Calculated properties

Compound, Symmetry, Method, Result
RbAlSiO4, P63, r2SCAN, ⟨V_Bader⟩(Rb) 25.1 Å³; ⟨V_Bader⟩(Al) 3.5 Å³; ⟨V_Bader⟩(Si) 2.7 Å³; ⟨V_Bader⟩(O) 18.1 Å³
Y₅Cu₂Bi, I4/mcm, r2SCAN, ⟨V_Bader⟩(Y) 19.8 Å³; ⟨V_Bader⟩(Cu) 30.4 Å³; ⟨V_Bader⟩(Bi) 44.3 Å³
Tl₂HfBr₂Cl₄, C2/m, r2SCAN+rVV10, ⟨V_Bader⟩(Tl) 30.9 Å³; ⟨V_Bader⟩(Hf) 11.6 Å³; ⟨V_Bader⟩(Br) 33.5 Å³; ⟨V_Bader⟩(Cl) 29.1 Å³
ScRu3Ga2, P-3m1, r2SCAN, ⟨V_Bader⟩(Sc) 9.1 Å³; ⟨V_Bader⟩(Ru) 17.5 Å³; ⟨V_Bader⟩(Ga) 12.2 Å³
CrON, C2/m, r2SCAN, ⟨V_Bader⟩(Cr) 7.2 Å³; ⟨V_Bader⟩(O) 9.7 Å³; ⟨V_Bader⟩(N) 8.3 Å³
Mo₂Co₃Ir₃, P6̄m2, r2SCAN, ⟨V_Bader⟩(Mo) 12.4 Å³; ⟨V_Bader⟩(Co) 11.0 Å³; ⟨V_Bader⟩(Ir) 16.1 Å³
AgV₃O₈, P3̄m1, r2SCAN, ⟨V_Bader⟩(Ag) 18.0 Å³; ⟨V_Bader⟩(V) 7.1 Å³; ⟨V_Bader⟩(O) 15.2 Å³
BaGaSbF, P4/nmm, r2SCAN+rVV10, ⟨V_Bader⟩(Ba) 25.9 Å³; ⟨V_Bader⟩(Ga) 20.7 Å³; ⟨V_Bader⟩(Sb) 35.6 Å³; ⟨V_Bader⟩(F) 15.0 Å³